According to r2SCAN meta-GGA, PrCuGa$_3$ [I4mm] has a CIELAB lightness L* of 82, a CIELAB red-green coordinate a* of 0.00, a yellowness (b*) of 1 and a CIE 1976 a,b chroma of 1.
At the r2SCAN meta-GGA level, SrPd$_5$Sb$_2$ [Immm] shows a CIELAB lightness L* of 77, a CIELAB red-green coordinate a* of -1, a yellowness (b*) of 8 and a CIE 1976 a,b chroma of 8.